DFT results

formula; system; functional; remark; result
a-InGaO (In:Ga = 1:1); "O atom (bonded to 2 In and 1 Ga; 3.95 Å from the defect) at an O vacancy holding one H (charge +1; as H on metal; the missing O was bonded to 4 In; nearest metals In at 2.2 Å, In at 2.3 Å, In at 2.4 Å, In at 2.5 Å and In at 3.7 Å)"; HSE06 on r2SCAN geometries; "such values missed their lab check; a learned potential made the glass"; nuclear quadrupole coupling constant C_Q of ¹⁷O 5.78 MHz
amorphous In-Ga-Zn-O (In:Ga:Zn = 3:1:2); O atom (bonded to 1 In, 1 Ga and 1 Zn at 1.86 to 2.13 Å), pristine, quenched model 1; HSE06 on r2SCAN geometries; "such values missed their lab check; a learned potential made the glass"; nuclear quadrupole coupling constant C_Q of ¹⁷O 4.05 MHz
low-density non-crystalline InGaZnO4 (mass density 5.53 g/cm³); "O atom (bonded to 2 In and 1 Zn; 3.43 Å from the defect) at an O vacancy holding one H (charge +1; as H on metal; the missing O was bonded to 3 In and 1 Ga; nearest metals Ga at 1.9 Å, In at 2.3 Å, In at 2.4 Å, In at 2.5 Å and In at 3.0 Å)"; LAK on r2SCAN geometries; "such values missed their lab check; a learned potential made the glass"; nuclear quadrupole coupling constant C_Q of ¹⁷O 4.10 MHz
amorphous Ga2O3; "O atom (bonded to 3 Ga; 3.22 Å from the defect) at an O vacancy holding one H (charge -1; as H on metal; the missing O was bonded to 3 Ga; nearest metals Ga at 1.1 Å, Ga at 1.6 Å, Ga at 2.5 Å, Ga at 3.1 Å and Ga at 3.4 Å)"; LAK on r2SCAN geometries; "such values missed their lab check; a learned potential made the glass; metals trap two of the electrons, and in HSE06 such forms are almost never as stable as charge +1"; nuclear quadrupole coupling constant C_Q of ¹⁷O 5.66 MHz
amorphous In-Ga-Zn-O (In:Ga:Zn = 1:4:1); "O atom (bonded to 1 In and 2 Ga; 2.06 Å from the defect) at interstitial H (charge +1; as a hydroxyl; nearest metals Ga at 2.5 Å, Ga at 2.5 Å, Ga at 2.7 Å, Ga at 2.7 Å and Ga at 2.8 Å)"; r²SCAN; "such values missed their lab check; a learned potential made the glass"; "nuclear quadrupole coupling constant C_Q of ¹⁷O -4.57 MHz; η (EFG) 0.72"
amorphous In-Ga-Zn-O (In:Ga:Zn = 2:2:1); "O atom (bonded to 1 In, 1 Ga and 2 Zn; 2.88 Å from the defect) at interstitial H (charge -1; as H on metal; nearest metals Ga at 1.8 Å, Zn at 1.9 Å, In at 2.0 Å, Ga at 3.3 Å and Zn at 3.7 Å)"; LAK on r2SCAN geometries; "such values missed their lab check; a learned potential made the glass; usually not the lowest form at this charge"; nuclear quadrupole coupling constant C_Q of ¹⁷O -3.48 MHz
amorphous In-Ga-Zn-O (In:Ga:Zn = 4:2:3); "O atom (neighbours Zn at 1.89 Å (which has 3 O), Zn at 1.99 Å (4 O), Zn at 2.09 Å (4 O), In at 2.17 Å (5 O); 2.84 Å from the defect) at an O vacancy holding one H (charge +1; as H on metal; the missing O was bonded to 1 In, 1 Ga and 1 Zn; nearest metals Ga at 1.8 Å, In at 2.1 Å, Zn at 2.4 Å, In at 3.2 Å and Zn at 3.3 Å)"; HSE06 on r2SCAN geometries; "such values missed their lab check; a learned potential made the glass"; "nuclear quadrupole coupling constant C_Q of ¹⁷O -1.75 MHz; η (EFG) 0.75"
amorphous In-Ga-Zn-O (In:Ga:Zn = 1:1:2); "O atom (bonded to 2 Ga and 1 Zn; 3.99 Å from the defect) at interstitial H (charge -1; as a hydroxyl; nearest metals Ga at 2.3 Å, Zn at 2.4 Å, Zn at 2.5 Å, Zn at 2.5 Å and In at 3.1 Å)"; r²SCAN; "such values missed their lab check; a learned potential made the glass; it may ionize in a larger cell; metals trap two of the electrons, and in HSE06 such forms are almost never as stable as charge +1"; "nuclear quadrupole coupling constant C_Q of ¹⁷O 3.81 MHz; η (EFG) 0.84"
a-InGaO (In:Ga = 3:1); O atom (bonded to 4 In at 2.13 to 2.19 Å), pristine, quenched model 3; r²SCAN; "such values missed their lab check; a learned potential made the glass"; "nuclear quadrupole coupling constant C_Q of ¹⁷O -1.44 MHz; η (EFG) 0.83"
amorphous In2O3; O atom (bonded to 4 In at 2.15 to 2.42 Å), defect-free, quenched sample 4; LAK on r2SCAN geometries; "such values missed their lab check; a learned potential made the glass"; nuclear quadrupole coupling constant C_Q of ¹⁷O -2.13 MHz
amorphous In-Ga-Zn-O (In:Ga:Zn = 1:3:6); "O atom (bonded to 1 Ga and 3 Zn; 3.95 Å from the defect) at an O vacancy (charge +2; the missing O was bonded to 1 In, 1 Ga and 1 Zn; nearest metals Ga at 2.3 Å, Zn at 2.4 Å, In at 2.5 Å, Ga at 2.7 Å and Zn at 3.2 Å)"; HSE06 on r2SCAN geometries; "such values missed their lab check; a learned potential made the glass"; nuclear quadrupole coupling constant C_Q of ¹⁷O -0.85 MHz
amorphous In-Ga-Zn-O (In:Ga:Zn = 3:2:1); "O atom (bonded to 2 In, 1 Ga and 1 Zn; to 1 In, 1 Ga and 1 Zn without the defect; 3.91 Å from the defect) at an O vacancy (charge 0; the missing O was bonded to 2 In and 2 Ga; nearest metals In at 1.9 Å, Ga at 2.2 Å, In at 2.3 Å, Ga at 2.4 Å and In at 2.9 Å)"; LAK on r2SCAN geometries; "such values missed their lab check; a learned potential made the glass; the sign means little, as η is near 1"; nuclear quadrupole coupling constant C_Q of ¹⁷O -2.40 MHz
amorphous In-Ga-Zn-O (In:Ga:Zn = 1:2:1); O atom (bonded to 2 In and 1 Ga at 1.81 to 2.11 Å) (the higher in coupling of 2 such), pristine, quenched model 2; r2SCAN with semicore states; "such values missed their lab check; a learned potential made the glass"; nuclear quadrupole coupling constant C_Q of ¹⁷O 5.52 MHz
amorphous In-Ga-Zn oxide (In:Ga:Zn = 2:1:1); "O atom (of a hydroxyl; neighbours Zn at 1.96 Å (which has 4 O), In at 2.22 Å (6 O); H at 0.968 Å; 0.97 Å from the defect) at interstitial H (charge -1; as a hydroxyl; nearest metals Zn at 2.4 Å, Ga at 2.9 Å, In at 2.9 Å, In at 2.9 Å and In at 3.0 Å)"; LAK on r2SCAN geometries; "such values missed their lab check; a learned potential made the glass; it may ionize in a larger cell; metals trap two of the electrons, and in HSE06 such forms are almost never as stable as charge +1"; "nuclear quadrupole coupling constant C_Q of ¹⁷O -6.62 MHz; η (EFG) 0.34"
a-InZnO (In:Zn = 2:1); O atom (bonded to 2 In and 1 Zn at 1.97 to 2.21 Å), pristine, quenched model 2; HSE06 on r2SCAN geometries; "such values missed their lab check; a learned potential made the glass"; nuclear quadrupole coupling constant C_Q of ¹⁷O 2.59 MHz